First-principles data

orthorhombic Y2OS2 (Pnma) | r²SCAN | ρ: 4.29 g/cm^3 | cohesive energy per atom: 6.35 eV atom⁻¹
(010)-oriented monoclinic strontium tungsten oxide surface (P21/c) | r2SCAN+rVV10 | E_surf: 0.54 J m⁻²
Ti2BN (P63mc) | r²SCAN | total magnetic moment per atom: 0.00 μ_B/atom
monoclinic Li3Pr2(BO3)3 (P21/c) | r²SCAN | ΔE_f: -2.92 eV atom⁻¹
ZrGeSi (Cmcm), (130) surface | GGA-PBEsol | work function: 4.18 eV
tetragonal CsBa2Ta3O10 (P4/mmm) | r²SCAN | ρ: 7.38 g/cm^3 | signed distance to the hull of all other phases (positive above): -4 meV atom⁻¹ | cohesive energy per atom: 6.74 eV atom⁻¹
rhombohedral GaAlN2 (R3m) | HSE | theoretical band gap: 3.88 eV
NaCl-type strontium monosulfide | r2SCAN+rVV10 for the defects, against the other code's G0W0 band edges | p-type Fermi-level pinning energy relative to the G₀W₀ valence band maximum: 0.28 eV | n-type doping limit below the G0W0 CBM: -1.33 eV
monoclinic Ca2CrN3 (C2/c) | r²SCAN | ρ: 3.55 g/cm^3 | signed distance to the hull of all other phases (positive above): 39 meV atom⁻¹ | cohesive energy per atom: 4.79 eV atom⁻¹
rhombohedral CdIn2Se3S (R-3m) | r2SCAN+rVV10 | incompressibility: 66 GPa
rhombohedral Zr5C3S2 (R-3m) | r²SCAN | volume: 15.0 Å3/atom
Na3NbS4 (P-421c), (110) surface | r2SCAN+rVV10 | E_surf: 0.38 J m⁻²
Ba5As3 (P63/mcm) | r2SCAN+rVV10 | volume: 36.9 Å3/atom
orthorhombic Er2RhB6 (Pbam) | r²SCAN | ρ: 8.85 g/cm^3 | signed distance to the hull of all other phases (positive above): -21 meV atom⁻¹ | electronic density of states at the Fermi level N(E_F): 0.33 per eV per atom
monoclinic manganese(II) diarsenate (C2/c) | HSE | theoretical lowest direct bandgap: 3.35 eV
cubic Pb2Pa2O7 (Fd-3m) | r²SCAN | total magnetic moment per atom: 0.00 μ_B/atom
CaY4Cu4Zn (P4/m) | r²SCAN | total magnetic moment per atom: 0.00 μ_B/atom
monoclinic Sc6Hf3Ge2C6 (C2/m) | r²SCAN | ΔE_f: -0.83 eV atom⁻¹
Ta4SiTe4 (P4/m), no spin | r2SCAN+rVV10 | ρ: 7.90 g/cm^3 | cohesive energy per atom: 5.91 eV atom⁻¹ | electronic density of states at the Fermi level N(E_F): 0.094 per eV per atom
monoclinic Sc3CO2 (C2/c) | r²SCAN | surface energy γ of the lowest-energy face in its most stable termination: 1.34 J m⁻² | electron work function for the energetically most favorable surface orientation and termination: 1.76 eV
trigonal CsHf2P3 (P-3m1) | r2SCAN+rVV10 | ρ: 6.96 g/cm^3 | signed distance to the hull of all other phases (positive above): 63 meV atom⁻¹ | cohesive energy per atom: 5.26 eV atom⁻¹ | electronic density of states at the Fermi level N(E_F): 0.19 per eV per atom
(301)-oriented tetragonal SiPoO4 surface (I41/amd) | r²SCAN | E_surf: 0.75 J m⁻²
orthorhombic Ti2SnO6 (Pbcn) | HSE | theoretical band gap: 3.94 eV
(100)-oriented monoclinic ZrMoO5 surface (C2/c) | r²SCAN | E_vac − E_VBM: 7.55 eV